Calculated properties

With HSE06, we obtain for the (100) La2Rh2Pd surface (Immm) (9.1 Å thick layer) (remark: doubtful: it includes the strain energy of another functional's geometry) a surface energy γ of 1.10 J/m².

Calculations on the point defect Ge_Sn in antiperovskite Ba3SnO (1-in-7 replacement) with SCAN+rVV10 (remark: doubtful: it includes the strain energy of another functional's geometry) yield a substitution energy of 0.78 eV.

Calculations on the (010) Ag2CdSiS3Te surface (Cm) (11.8 Å thick layer) with PBEsol yield a calculated band gap of 1.42 eV.

Calculations on the point defect Ge_Ga in Zr2InGa2 (P4/mbm) (1-in-12 replacement) with r2SCAN yield a density of states within about 0.4 eV of the Fermi energy of 0.483 states/eV per atom.